First-principles data

| formula | space group | case | functional | remark | γ_surf [J/m^2] |
|---|---|---|---|---|---|
| Sr3Mg2Au3Sn | Amm2 | (010) surface, 6.7 Å film | HSE06 | doubtful: it includes the strain energy of another functional's geometry | 0.8 |
| CeCs2Cl6(111) surface | Fm-3m | 6.1 Å film | MACE-MPA-0 (machine-learned potential) | - | 0.0 |
| CoRuMnV(110) surface | F-43m | 6.2 Å film | PBEsol | doubtful | 2.6 |
| Hf2Zr2NbN5 | I4mm | (110) surface, 9.0 Å film | HSE06 | doubtful: it includes the strain energy of another functional's geometry | 1.5 |